Calculated properties

gas-phase dissociative ionization e⁻ + HfCl4(NHMe2) → HfCl3(NHMe2) + Cl⁺ + 2 e⁻ by r2SCAN-D4//ωB97X-D3(BJ) (remark: not checked against measurements) → 0 K thermochemical limit for the reaction 18.14 eV
gas-phase dissociative electron attachment e⁻ + GaMe2Et → GaMe2⁻ + C2H5 by ωB97M-V//ωB97X-D3(BJ) (remark: not checked against measurements) → 0 K thermochemical limit for the reaction 2.03 eV
gas-phase dissociative ionization e⁻ + SnCl2(py) → SnCl2 + pyridine⁺ + 2 e⁻, py: pyridine by PBE0-D3(BJ)//ωB97X-D3(BJ) (remark: not checked against measurements) → 0 K thermochemical limit for the reaction 9.96 eV
the gas-phase dissociative ionization e⁻ + CoBr3 → CoBr2⁺ + Br + 2 e⁻ by CCSD(T)//ωB97X-D3(BJ) (remark: not checked against measurements; some of this molecule's thresholds have a large triples correction; a ground state's spin is unsure) → 0 K thermochemical limit for the reaction 11.53 eV
the gas-phase dissociative ionization e⁻ + TaH4 → TaH3 + H⁺ + 2 e⁻ by r2SCAN-D4//ωB97X-D3(BJ) (remark: not checked against measurements) → 0 K thermochemical limit for the reaction 16.54 eV
gas-phase EI fragmentation pathway NiCl2(AsH3) + e⁻ → [NiCl2]⁺ + AsH3 + 2e⁻ by r2SCAN-D4//ωB97X-D3(BJ) (remark: not checked against measurements; a ground state's spin is unsure) → 0 K thermochemical limit for the reaction 12.02 eV
gas-phase ion-pair formation e⁻ + Zn(NEt2) → Zn⁺ + NEt2⁻ + e⁻ by r2SCAN-D4//ωB97X-D3(BJ) (remark: not checked against measurements) → 0 K thermochemical limit for the reaction 9.34 eV
gas-phase DEA reaction FeCl2 + e⁻ → FeCl⁻ + Cl by PBE0-D3(BJ)//ωB97X-D3(BJ) (remark: not checked against measurements) → 0 K thermochemical limit for the reaction 3.12 eV
gas-phase DEA reaction SiCl(NH2)3 + e⁻ → Si(NH2)3⁻ + Cl by r2SCAN-D4//ωB97X-D3(BJ) (remark: not checked against measurements) → 0 K thermochemical limit for the reaction 4.43 eV
the gas-phase dissociative ionization e⁻ + GeN → Ge + N⁺ + 2 e⁻, parent molecule: germanium mononitride by CCSD(T)//ωB97X-D3(BJ) (remark: not checked against measurements; an atom's spin-orbit lowering may be too small) → 0 K thermochemical limit for the reaction 17.93 eV
reaction Mo(PF3)(g) + e⁻ → Mo⁺(g) + PF3⁻(g) + e⁻ by B2GP-PLYP-D3(BJ)//ωB97X-D3(BJ) (remark: not checked against measurements; a ground state's spin is unsure) → 0 K thermochemical limit for the reaction 7.58 eV
reaction C2F5CH2OH(g) + e⁻ → CF3CFCH2OH(g) + F⁻(g), parent molecule: 2,2,3,3,3-pentafluoro-1-propanol by r2SCAN-D4//ωB97X-D3(BJ) (remark: not checked against measurements) → 0 K thermochemical limit for the reaction 1.59 eV
the gas-phase dissociative ionization e⁻ + AcOtBu → tBu⁺ + OAc + 2 e⁻, parent molecule: tert-butyl acetate by ωB97M-V//ωB97X-D3(BJ) → 0 K thermochemical limit for the reaction 10.41 eV
gas-phase dissociative electron attachment e⁻ + BH(NHMe)2 → BH(NHMe)⁻ + NHMe by B2GP-PLYP-D3(BJ)//ωB97X-D3(BJ) (remark: not checked against measurements) → 0 K thermochemical limit for the reaction 5.35 eV
the gas-phase ion-pair formation e⁻ + SiH2(vinyl) → SiH2⁻ + C2H3⁺ + e⁻ by PBE0-D3(BJ)//ωB97X-D3(BJ) (remark: not checked against measurements) → 0 K thermochemical limit for the reaction 10.81 eV
gas-phase dissociative ionization e⁻ + GaH(OEt) → Ga(OEt) + H⁺ + 2 e⁻ by r2SCAN-D4//ωB97X-D3(BJ) (remark: not checked against measurements) → 0 K thermochemical limit for the reaction 14.81 eV
RuOCl⁺ formation from gas-phase RuOCl2 (e⁻ + RuOCl2 → RuOCl⁺ + Cl + 2e⁻) by PBE0-D3(BJ)//ωB97X-D3(BJ) (remark: not checked against measurements; a ground state's spin is unsure) → 0 K thermochemical limit for the reaction 12.68 eV
gas-phase EI fragmentation pathway CH2FCF2 + e⁻ → [CF2]⁺ + CH2F + 2e⁻, parent molecule: 1,1,2-trifluoroethyl radical by B2GP-PLYP-D3(BJ)//ωB97X-D3(BJ) (remark: not checked against measurements) → 0 K thermochemical limit for the reaction 13.68 eV
electron-impact ion-pair formation from gas-phase AsH2(CF3) yielding AsH2⁺ and CF3⁻ by CCSD(T)//ωB97X-D3(BJ) (remark: not checked against measurements) → 0 K thermochemical limit for the reaction 10.28 eV
gas-phase dissociative electron attachment e⁻ + nPrOH → CH2CH2OH + CH3⁻, parent molecule: 1-propanol by r2SCAN-D4//ωB97X-D3(BJ) (remark: not checked against measurements) → 0 K thermochemical limit for the reaction 3.54 eV
reaction ZrCl2I(g) + e⁻ → ZrCl2(g) + I⁻(g) by r2SCAN-D4//ωB97X-D3(BJ) (remark: not checked against measurements) → 0 K thermochemical limit for the reaction 0.80 eV
electron-induced dipolar dissociation of gaseous SiF3(NH3) into F⁻ and SiF2(NH3)⁺ by r2SCAN-D4//ωB97X-D3(BJ) (remark: not checked against measurements) → 0 K thermochemical limit for the reaction 9.00 eV
gas-phase dissociative electron attachment e⁻ + SiEtCl3 → SiCl3 + C2H5⁻ by r2SCAN-D4//ωB97X-D3(BJ) (remark: not checked against measurements) → 0 K thermochemical limit for the reaction 3.94 eV
reaction CHClI2(g) + e⁻ → CHClI(g) + I⁻(g) by B2GP-PLYP-D3(BJ)//ωB97X-D3(BJ) (remark: not checked against measurements) → 0 K thermochemical limit for the reaction -1.03 eV